1. SrRh2Sn2 (I4/mmm, #139), (100) surface plane, 6.6 Å thick layer: r2SCAN surface energy 1.20 J/m^2